DFT results

r2SCAN+U+V (U and V by linear response) predicts that CoICl (Cc) (element: Co) has a band gap calculated with r²SCAN+U+V of 3.28 eV.
r2SCAN+U+V (U and V by linear response) gives ε-iron(III) oxyhydroxide (element: Fe) a band gap calculated with r²SCAN+U+V of 3.60 eV.
r2SCAN+U+V (U and V by linear response) predicts that vanadium(III) oxyfluoride (P4$_1$2$_1$2, no. 92) (element: V) has a band gap calculated with r²SCAN+U+V of 3.94 eV.
r2SCAN+U+V (U and V by linear response) gives NiMnCl$_4$ (P2$_1$2$_1$2, no. 18) (element: Ni) a band gap calculated with r²SCAN+U+V of 3.83 eV.
r2SCAN+U+V (U and V by linear response) predicts that RbCuCoF6 (Cc) (element: Co) has a band gap calculated with r²SCAN+U+V of 3.62 eV.
r2SCAN+U+V (U and V by linear response) predicts that RbMnI$_3$ (Imma, no. 74) (element: Mn) has a band gap calculated with r²SCAN+U+V of 2.44 eV.
r2SCAN+U+V (U and V by linear response) predicts that molybdenum(III) fluoride (R$\bar{3}$c, no. 167) (element: Mo) has a band gap calculated with r²SCAN+U+V of 5.45 eV.